Computed values

Within r²SCAN+rVV10, Ag$_{6}$ClF$_{2}$ (#164) is found to have a net magnetization of 0.00 Bohr magnetons per atom.

Ga$_{7}$Ni$_{4}$Y$_{3}$ (#71) was studied in r2SCAN meta-GGA, where its Fermi velocity equals 4.21 10⁵ m/s.

Within r2SCAN meta-GGA, Li5AsS4Cl2 (Amm2) is found to have a net magnetization of 0.00 Bohr magnetons per atom.

BaKCl$_{3}$ (#156) was studied in HSE06 hybrid DFT, where its V/N equals 31.9 Å3/atom.